r2SCAN meta-GGA run on tetragonal Cu3AlS4 [I-42m], (101) face finished: surface energy per unit area = 0.68 J/m^2
r²SCAN+rVV10 run on monoclinic PbSn2GeTe4 [Cm], (11-3) face finished: surface energy per unit area = 0.35 J/m^2